First-principles data

[r2SCAN] BaSr2Fe2Si4O14 in #5: net magnetization = 0.43 μB/atom
[r2SCAN] Np2TaRh9 in #164: net magnetization = 0.42 μB/atom
[PBEsol+SOC] ErTlSe2 in #166: net magnetization = 0.66 μB/atom
[r2SCAN] Mn2Pt6Ni in #69 (remark: not the ground state): net magnetization = 1.11 μB/atom